Calculated properties

crystal  symmetry  case  theory  remark  result
(11$\bar{2}$0)-oriented KNaHg$_{2}$Br$_{6}$ surface  #148  film 10.7 angstroms in thickness  HSE12+SOC  -  electron affinity 3.8 eV
(11$\bar{2}$0)-oriented TaNiSi surface  #166  film 3.9 angstroms in thickness  r²SCAN+rVV10  -  work function 4.4 eV
Mg$_{2}$SeBr$_{2}$  #12  -  HSE06+D3(BJ)  -  calculated band gap 4.0 eV
TaWCr$_{2}$  #123  Hf on the Ta site, x_Hf = 25%  PBEsol+DMFT  -  largest lasting moment of a d shell in the paramagnet 0.168 μB; largest instantaneous moment of a d shell 1.873 μB
TaNbIn  #107  -  optB86b-vdW  doubtful: it includes the strain energy of another functional's geometry  energy of formation 0.1 eV per atom
SiBiTe$_{3}$  #162  nanosheet, 2 monolayers  rVV10  -  cleavage energy 0.4 J/m²
BaFeCoP$_{2}$  #119  neutral Co on the Fe site, supercell of 25 atoms  r2SCAN  -  mean outward shift of the defect site's first shell of neighbours 0.025 Å; largest shift of a host atom 0.025 Å
CdZn$_{6}$S$_{7}$  #160  B on the Zn site (site 2 of 6), substituted fraction x = 1/18  r2SCAN  -  substitution energy 3.9 eV
(110)-oriented Mg$_{3}$ScNi$_{4}$ surface  #123  film 8.7 angstroms in thickness  GAM  doubtful: it includes the strain energy of another functional's geometry  surface energy 1.5 J/m²
Hf$_{6}$CrSn$_{2}$  #189  -  rSCAN  doubtful: it includes the strain energy of another functional's geometry  energy of formation -0.2 eV per atom
YScO$_{2}$  #166  neutral native O interstitial, supercell of 28 atoms  r²SCAN+rVV10  -  calculated widest gap near the Fermi level 0.484 eV; calculated gap between filled and empty levels 0.000 eV
BaCaPt2Ga2  P-3m1  -  SevenNet-l3i5 (machine-learned potential)  -  bulk modulus 57 GPa
(11$\bar{2}$0)-oriented InAlAs$_{2}$ surface  #156  film 8.3 angstroms in thickness  PBEsol  -  electron affinity 3.9 eV
InGaAlAs3  P3m1  Se substituting for As (next to 1 Al and 3 Ga), 1 in 12  HSE06  -  calculated widest gap near the Fermi level 0.611 eV; calculated gap between filled and empty levels 0.000 eV
Y$_{2}$Ge$_{3}$N$_{4}$O$_{3}$  -  (100)-oriented film, thickness t ≈ 8 Å (ordered-cell indices), Sb substitution at the outermost N sites  HSE03  -  calculated smallest direct gap 0.639 eV
CrMoF$_{6}$  #148  Bi on the Mo site, substituted fraction x = 1/4  r2SCAN  -  net spin moment of the cell 21 μB; largest spin moment on one atom 2.626 μB
(010)-oriented BaCu$_{2}$P$_{4}$ surface  #70  film 5.0 angstroms in thickness  HSE12s  -  ionization potential 3.9 eV
Pt$_{2}$Co$_{2}$SiGe  #99  Ni on the Co site, x_Ni = 25%  PBEsol  doubtful  net spin moment of the cell 0.000 μB; largest spin moment on one atom 0.000 μB
(100)-oriented ScZr$_{2}$Ni$_{2}$ surface  #127  film 7.3 angstroms in thickness  r²SCAN+rVV10  -  work function 3.9 eV
BaEuH$_{2}$Cl$_{2}$  #74  -  PBEsol  -  density 5.028 g/cm³; mean distance to the nearest neighbour 2.664 Å; lattice constant a 5.862 Å; lattice constant b 5.923 Å; lattice constant c 13.78 Å; mean distance from Eu to its 4 nearest neighbours 2.400 Å
RbLiCdS$_{2}$  #12  -  HISS  -  mean electron mass 0.30 electron masses
VMoIr$_{6}$  #187  neutral Ir vacancy defect (site 1 of 2), supercell of 24 atoms  r²SCAN+SOC  -  density of states within about 0.4 eV of the Fermi level 0.550 states/eV per atom
Mg$_{3}$Y$_{3}$PtCuZn  #143  neutral native Mg interstitial, relative to the pure elements, supercell of 27 atoms  r²SCAN+SOC  -  defect formation energy 2.2 eV
(010)-oriented BaAgBiTe$_{3}$ surface  #11  film 9.0 angstroms in thickness  HSE06  -  surface energy 0.3 J/m²